Simulation summary

[GW (G0W0@PBEsol)] AlBN2 in P3m1, (0001) in-plane biaxial strain of -2.4%, no out-of-plane cell relaxation: calculated band gap Eg = 5.31 eV